At the r2SCAN+rVV10 with HSE06 band edges level, P-3m1 PtTe2(0001) on P63/mmc Mg3BN3(10-10) (remark: this method failed a lab check: a barrier's change between two metals on one substrate) shows an n-type Schottky barrier of 1.34 eV and a p-type Schottky barrier of 1.23 eV. According to r2SCAN+rVV10, Ba₄Sb₂O(001) (I4/mmm) on ZnSnAs₂(100) (I4̄2d) has a work of separation per unit area of 0.866 J/m2, a minimum interfacial distance of 2.64 Å and an interface dipole Δ of -0.896 eV. According to r2SCAN+rVV10, Mg₂V₂O₇(001) (P1̄) on CsH(111) (Fm3̄m) has a work of separation per unit area of 0.234 J/m2, a minimum interfacial distance of 3.16 Å and an interface dipole Δ of 2.45 eV. According to HSE06+SOC, AlGaAs (6.25% Al)/Al₀.₂₅Ga₀.₇₅As₀.₈₁₂₅Sb₀.₁₈₇₅, pseudomorphic on GaAs(001) has a conduction band discontinuity ΔEc (positive if higher in Al₀.₂₅Ga₀.₇₅As₀.₈₁₂₅Sb₀.₁₈₇₅) of 0.192 eV, a valence band discontinuity ΔEv (positive if higher in Al₀.₀₆₂₅Ga₀.₉₃₇₅As) of -0.197 eV, a calculated band gap of Al₀.₀₆₂₅Ga₀.₉₃₇₅As of 1.37 eV and a calculated band gap of Al₀.₂₅Ga₀.₇₅As₀.₈₁₂₅Sb₀.₁₈₇₅ of 1.37 eV.